{"compound": "Ba2CoF6", "space_group": "I4/mmm", "method": "r²SCAN+U", "effective hole mass parallel to the ab plane [m0]": 24}